Computed values

We ran HSE06 with spin-orbit coupling on AgZn2InS4 (space group No. 121) and found that its minimum direct gap minus fundamental gap from HSE06 with spin-orbit coupling is 0.00 eV and its HSE06 energy gap without minus with spin-orbit interaction is 0.01 eV.